Calculated properties

We ran r2SCAN meta-GGA on TaWSi in P-62m, hexagonal and found that its electronic DOS in a window of about ±0.4 eV centered on the Fermi energy is 0.338 states/eV per atom.
When Pd₃In₇ in Im-3m, cubic is calculated with r2SCAN meta-GGA, the electronic DOS in a window of about ±0.4 eV centered on the Fermi energy is 0.239 states/eV per atom.
When Ba₃NbFe₂O₉ in P-3m1, trigonal is calculated with WC, the electronic DOS in a window of about ±0.4 eV centered on the Fermi energy is 0.232 states/eV per atom, the spin polarization P close to the Fermi level is -35.12 % and the maximum local spin moment is 3.289 μB.
When a substitutional osmium impurity at the ruthenium site (site 2 of 2) in Mg₃RuO₆ in R-3, rhombohedral (1 in 4) is calculated with r2SCAN meta-GGA, the electronic DOS in a window of about ±0.4 eV centered on the Fermi energy is 0.207 states/eV per atom, the spin polarization P close to the Fermi level is 91.18 %, the net magnetic moment of the simulation cell (spin only) is 8 μB and the maximum local spin moment is 1.665 μB.
We ran BLYP on neutral interstitial carbon in HfZrCSb in P6₃mc, hexagonal (32-atom cell) and found that its electronic DOS in a window of about ±0.4 eV centered on the Fermi energy is 0.454 states/eV per atom.
When Pb substituting for Ge in Au3Cu2Ge in P4/mmm (1 in 4) is calculated with r2SCAN+SOC, the electronic DOS in a window of about ±0.4 eV centered on the Fermi energy is 0.311 states/eV per atom.
When Hf6TiMoC6N2 in Imm2 is calculated with vdW-DF-cx, the electronic DOS in a window of about ±0.4 eV centered on the Fermi energy is 0.304 states/eV per atom.
When Ca₃ZnAl₃Sn₂ in P31m, trigonal is calculated with DFT (PBEsol), the electronic DOS in a window of about ±0.4 eV centered on the Fermi energy is 0.355 states/eV per atom.
We ran rev-vdW-DF2 on a substitutional cadmium impurity at the tin site in IrSn in P-3m1, trigonal (1 in 18) and found that its electronic DOS in a window of about ±0.4 eV centered on the Fermi energy is 0.462 states/eV per atom.
We ran r2SCAN meta-GGA on Zr substituting for W (15-fold site) in W5Si3 in C2/c (1 in 20) and found that its electronic DOS in a window of about ±0.4 eV centered on the Fermi energy is 0.484 states/eV per atom.
When Ta₃Nb₂VC₆ in P3m1, trigonal is calculated with r2SCAN meta-GGA, the electronic DOS in a window of about ±0.4 eV centered on the Fermi energy is 0.355 states/eV per atom.
We ran rVV10 on Sc3In2Al in P4/mmm and found that its electronic DOS in a window of about ±0.4 eV centered on the Fermi energy is 0.852 states/eV per atom.
When a neutral vacancy on the rhodium sublattice (site 1 of 3) in La₂Rh₄AgAs₃ in P-4m2, tetragonal (30-atom cell) is calculated with r2SCAN+SOC, the electronic DOS in a window of about ±0.4 eV centered on the Fermi energy is 0.510 states/eV per atom.
We ran AM05 on a substitutional zinc impurity at the germanium site in Nb₂BGe in P6₃/mmc, hexagonal (1 in 8) and found that its electronic DOS in a window of about ±0.4 eV centered on the Fermi energy is 0.448 states/eV per atom.
When RhIn6 in P4/mmm is calculated with DFT (PBEsol), the electronic DOS in a window of about ±0.4 eV centered on the Fermi energy is 0.475 states/eV per atom.
When Y8CSe3S4 in R-3m is calculated with HSE06 hybrid DFT, the electronic DOS in a window of about ±0.4 eV centered on the Fermi energy is 0.299 states/eV per atom.